Crystal  System  Theory  Remark  Intensity-weighted centroid of the harmonic frequencies [cm^-1]
low-cristobalite SiO$_2$(101) (single-silanol coverage: 4.9 nm⁻²)  band of the bend of OH bonded to Si (mixed with the Si-O stretch of OH bonded to Si; motion of the slab's own bonds; 5 modes per cell) at the reacting site after the step O-MoOCl3* + NH3 → O-MoOCl2(NH2)* + HCl (earlier: MoOCl4 binds at O-H and loses Cl as HCl), 1.6 nm² supercell  rev-vdW-DF2  such values missed their lab check in r2SCAN+rVV10; the product may have lower forms  965